Simulation summary

CsMg₂Pb₂As₃ in Pmmm, #47 by rMGGAC => density of states within about 0.2 eV of the Fermi energy 0.098 states/eV per atom
TiCo₄Ga₃ in Pmmm, #47, fixed MnCo₄Ga₃ cell by PBEsol => density of states within about 0.2 eV of the Fermi energy 0.605 states/eV per atom, spin polarisation of the electronic states near the Fermi level 33.21 %, maximum local spin moment 0.370 Bohr magnetons
MnSe in P6₃/mmc, #194 by SOGGA (remark: not the ground state) => density of states within about 0.2 eV of the Fermi energy 0.803 states/eV per atom, avg. Fermi velocity v_F 3.911 10⁵ m/s, spin polarisation of the electronic states near the Fermi level -9.51 %, Hill shear modulus 33.92 GPa, modulus of elasticity (Hill average) 82.30 GPa, single-crystal elastic constant C11 83.76 GPa
Ag₃Cl₅ in C2/m, #12, uniaxially strained by +3% along [010] by HSE06 => density of states within about 0.2 eV of the Fermi energy 0.169 states/eV per atom
MoCr₂Ge in Ama2, #40, -1% biaxial strain parallel to (010) by r2SCAN => density of states within about 0.2 eV of the Fermi energy 0.651 states/eV per atom, strain-induced change in total energy 3.822 meV atom⁻¹, mean in-plane stress σ_∥ (positive = tensile) -4.796 GPa
Si₂C₃ in Imma, #74, +2.4% biaxial strain parallel to (010) by MS1 (remark: doubtful: the k-mesh, or the interpolation on it, may be too coarse) => density of states within about 0.2 eV of the Fermi energy 0.212 states/eV per atom
Ca₂Cu₂Zn in Immm, #71, fixed Ca₂Ru₂Zn cell by HSE06 => density of states within about 0.2 eV of the Fermi energy 0.476 states/eV per atom
Ta₂W₃Ni in C2, #5, under 8 GPa by PBEsol => density of states within about 0.2 eV of the Fermi energy 0.887 states/eV per atom
Sn₄Se₅ in I4/m, #87, shear strain of +1.5% between the [100] and [001] directions by r2SCAN => density of states within about 0.2 eV of the Fermi energy 0.460 states/eV per atom, strain-induced change in total energy 0.240 meV atom⁻¹, shear stress σ_s 0.193 GPa
ordered PuSe₀.₂₅S₀.₇₅ in Pm3̄m, #221, +0.8% biaxial strain parallel to (001) by r2SCAN => density of states within about 0.2 eV of the Fermi energy 1.736 states/eV per atom, spin polarisation of the electronic states near the Fermi level 83.78 %, maximum local spin moment 5.461 Bohr magnetons, strain-induced change in total energy -49.93 meV atom⁻¹, mean in-plane stress σ_∥ (positive = tensile) 0.867 GPa
ordered EuZnSi₀.₅Ge₀.₅ in P6̄m2, #187 by r2SCAN (remark: doubtful: the average over energy may be far from the value at the Fermi level itself, and can even change the other way) => density of states within about 0.2 eV of the Fermi energy 1.409 states/eV per atom
delta-Al₃Ni₂, shear strain of +2.25% between the [11̄00] and [0001] directions by AM05 => density of states within about 0.2 eV of the Fermi energy 0.261 states/eV per atom, strain-induced change in total energy 1.969 meV atom⁻¹, shear stress σ_s 2.135 GPa